First-principles data

## FeB-type TiSi (Pnma), +1.12% shear deformation between [100] and [010]
r²SCAN results
remark: without LO-TO splitting
highest zone-center phonon frequency: 465 cm⁻¹

## Al2Sc3N5 (C2/m)
r²SCAN results
remark: without LO-TO splitting
highest zone-center phonon frequency: 745 cm⁻¹

## Ba6HfO8 (Fm-3m)
GGA-PBEsol results
remark: without LO-TO splitting
highest zone-center phonon frequency: 547 cm⁻¹

## Xe (P63/mmc), 3 GPa
PET-MAD-S 1.6+D3(BJ) (machine-learned potential) results
remark: without LO-TO splitting
highest zone-center phonon frequency: 91 cm⁻¹